cadmium fluoride (CdF₂), isolated sheet, uniaxial strain εxx = +0.8%, x ∥ shortest lattice vector / DFT (r2SCAN) / ionisation energy 9.12 eV
SbVC₂, isolated sheet, isotropic in-plane strain of +2.4% / DFT (r2SCAN) (remark: doubtful) / ionisation energy 5.85 eV
MoSSe, isolated sheet, uniaxial strain of +1.5% in the sheet plane, transverse to the shortest primitive vector, no Poisson relaxation / DFT (PBEsol) (remark: doubtful) / ionisation energy 6.07 eV
GeSb₂SeTe₃, isolated sheet / r²SCAN+rVV10 (remark: doubtful) / ionisation energy 4.82 eV